cubic AlP, Fe-on-Al substitution, charge state 0, 5 unpaired spins | DFT-PBEsol | Fe–P interatomic distance (4 closest P neighbours): 2.31 Å | Fe–P bond-stretching stiffness for each of the 4 P atoms closest to Fe: 5.9 eV/Å²